First-principles data

PBEsol on rescaled r2SCAN geometries predicts that a self-supporting film (orientation (0001), thickness 0.64 nm) of hexagonal elemental ruthenium (Ru) (P63/mmc) (slab of 3 atomic layers, ordered F adlayer (7.9 atoms/nm²) on the top surface, 300 K, transport along [1-100]) (remark: not checked against measurements) has a ballistic conductance per width of 12.0 G₀/nm, a ballistic conductance per cross-sectional area of 1.46 ×10¹⁵ S/m², a ratio to the bulk's ballistic conductance per area of 1.03, a ratio to the bulk's conductivity (at the same constant relaxation time) of 0.905 and a ratio to the clean film's ballistic conductance (along the same crystal direction) of 0.899.
HSE06 on r2SCAN geometries predicts that a Ga atom (bonded to 4 O at 1.79 to 1.89 Å) in amorphous InGaZnO4 (cooled at 3 K/ps) (defect-free, quenched sample 3) (remark: such values missed their lab check; a learned potential made the glass) has a quadrupole coupling C_Q of ⁷¹Ga of -21.9 MHz.
r²SCAN predicts that a peroxide O-O bond arising from self-trapping of holes (net charge +2) in amorphous In-Ga-Zn-O with [In]:[Ga]:[Zn] = 5:1:6 (within a few Å of an O site at the valence band maximum, originally coordinated to three Zn (1.96, 1.98, 2.00 Å) and one In (2.15 Å)) (remark: a learned potential made the glass; not checked against measurements, and a related check on crystals missed; one site in one model; the holes would rather be in the valence band) has a transition level below conduction band (+2/0) of 1.25 eV and a transition level above valence band (+2/0) of -0.13 eV.
RPBE//r2SCAN+rVV10 gives the reaction Ge2H5* → GeH2* + GeH3* (decomposition of an adsorbed fragment; the group's GeH3 moves to a surface Si atom that is two bonds from its site, and its Ge atom bonds to a surface Si atom that is three or more bonds from its site) at the two atoms of one dimer (Si-Ge2H5 and Si-H) on otherwise bare Si(001)-(2×1) (slab model with a 2.36 nm² lateral cell) (remark: not checked against measurements; other bonds change too; the surface rearranged as it relaxed) a reaction energy of -0.17 eV.
HSE06 predicts that the P_Si-C_Si complex in quartz (silicon(IV) oxide) (P3221) (charge 0, spin 1/2, about C1 symmetry, nucleus: Si with 4 O at 1.61 to 1.63 Å, 2.7 Å from the atom with the most spin) (remark: this charge is never the stable one) has a net spin on the atom (in its Voronoi cell) of 0.005 electrons, a net p spin on the atom (in its PAW sphere) of 0.002 electrons and a net d spin on the atom (in its PAW sphere) of 0.002 electrons.
HSE06 gives the B_Hf defect in monoclinic hafnium dioxide (q = -1, B displaced from the lattice site on relaxation, similar to a vacancy–interstitial complex) an on-site force constant of B (softest direction) of 17.0 eV/Å², an on-site force constant of B (intermediate direction) of 41.6 eV/Å² and an on-site force constant of B (stiffest direction) of 55.7 eV/Å².
transition-state theory on r2SCAN+rVV10 gives the reaction N-H* + Ru(tmm)(CO)3 → N-Ru(CO)3(tmm·H)* (Ru(tmm)(CO)3 = tricarbonyl(trimethylenemethane)ruthenium) at a full inhibitor layer of butyltrihydroxysilane (bound by Si(nBu)(OH)3 + NH2* → SiC4H11O3* + NH3; 3.4 per nm²), less one molecule per cell, on a-Si3N4 with 4.3 NH2/nm² and 4.3 NH/nm² (cell footprint 1.16 nm², gas pressure set to 10 Pa) (remark: not checked against measurements; its edge-sharing tetrahedra may be unusually reactive; one patch of a glass that a learned potential made; the product can fall back, so it assumes a further step that takes 1 s; the reference layer relaxed to a lower form; the slab has a lower form; with estimated vibrations) a log10 of the net rate per site in s⁻¹, ignoring competing reactions (150 °C) of -21.2, a log10 of the net rate per site in s⁻¹, ignoring competing reactions (250 °C) of -19.7 and a log10 of the net rate per site in s⁻¹, ignoring competing reactions (350 °C) of -18.7.
DD-r2SCAN predicts that interstitial H next to interstitial H in zinc-blende ZnS (F-43m) (in its lowest form at each charge) (remark: not checked against measurements) has a relaxation volume (charge 0) of 6.7 Å³, a slope of the formation energy with tensile biaxial strain in the (001) plane (charge 0, minimum over orientations) of -35 meV/%, a slope of the formation energy with tensile biaxial strain in the (001) plane (charge 0, maximum over orientations) of -23 meV/%, a slope of the formation energy with tensile strain under uniaxial stress along [110] (charge 0, minimum over orientations) of -18 meV/% and a slope of the formation energy with tensile strain under uniaxial stress along [110] (charge 0, maximum over orientations) of -12 meV/%.